DFT results

| formula | case | theory | remark | ionization potential [eV] |
|---|---|---|---|---|
| ScSbSeTe$_2$ | two-dimensional (2D) nanosheet | DFT (PBE) | doubtful | 5.75 |
| Bi$_2$Sb$_2$Se$_3$TeS$_2$ | two-dimensional (2D) nanosheet | HSE06@PBE | doubtful | 5.92 |
| SnTe | sheet, +1.5% uniaxial strain in its plane, at right angles to a shortest lattice vector, other dimensions held | RPBE | doubtful: the k-points may have missed a band edge, or a crossing of bands | 3.87 |
| GeSb2STe3 | sheet | DFT (PBE) | doubtful | 4.34 |
| Y$_2$OSe$_2$ | two-dimensional (2D) nanosheet | HSE06 hybrid DFT | - | 5.13 |
| Sn$_3$S$_4$Se$_2$ | two-dimensional (2D) nanosheet, uniaxial strain of -0.75% in the sheet plane, transverse to the shortest primitive vector | PBE+D3(BJ) | - | 6.14 |
| MoSe$_2$ | two-dimensional (2D) nanosheet | DFT (PBE) | - | 5.32 |
| SnGeO$_4$ | two-dimensional (2D) nanosheet, uniaxial strain of -1.6% parallel to the shortest primitive vector | HSE06 hybrid DFT | - | 9.82 |
| Ga2SeS | sheet, +1% biaxial strain in its plane | revPBE | doubtful | 6.17 |
| GeBi$_2$Te$_4$ | two-dimensional (2D) nanosheet, +2% uniaxial strain along the shortest lattice vector, other dimensions fixed | DFT (PBEsol) | - | 5.20 |
| PtSnS$_4$ | two-dimensional (2D) nanosheet | SCAN | - | 6.45 |
| GeO | two-dimensional (2D) nanosheet | HSE03 | - | 6.08 |
| ZnSnBr6 | sheet | HSE06 hybrid DFT | - | 8.07 |
| GaSBr | two-dimensional (2D) nanosheet, fixed CrSBr cell | DFT (PBE) | - | 5.62 |
| HfSe2 | sheet | DFT (PBE) | - | 5.57 |
| In3GaTe4 | sheet | HSE06@PBE | doubtful | 5.81 |
| TlBr | two-dimensional (2D) nanosheet | r2SCAN meta-GGA | - | 5.59 |
| Ga$_6$Se$_5$S | two-dimensional (2D) nanosheet | DFT (PBE) | doubtful | 5.86 |
| GaN | two-dimensional (2D) nanosheet | PBE+D3 | - | 5.28 |
| Hf2Pt2Se3S5 | sheet | HSE06@PBE | - | 6.10 |
| GeSe | sheet, +1.6% biaxial strain in its plane | HSE06@PBE | - | 4.69 |
| Bi$_2$Se$_3$ | two-dimensional (2D) nanosheet | rSCAN | - | 6.24 |
| GaTe | two-dimensional (2D) nanosheet, under an in-plane biaxial strain of -0.75% | HSE06@PBE | - | 5.69 |
| GaCuBr$_4$ | two-dimensional (2D) nanosheet | HSE06 hybrid DFT | - | 6.32 |